Ba2Fe4S3Se3 (Amm2, No. 38) | DFT-PBEsol (remark: doubtful) | cell volume per atom 20.3 Å^3/atom